Computed values

1. R3̄c Ti₂O₃ (0001) on a P6₃/mmc Li₃P (101̄0) substrate: r2SCAN+rVV10 (remark: this method failed a lab check: work of separation) work of separation 1.61 J/m²
2. P21/c La2SiO5(100) on Ia-3 Lu2O3(100): r2SCAN+rVV10 work of separation 2.22 J/m², shortest distance across 2.23 Å, interface dipole -2.00 eV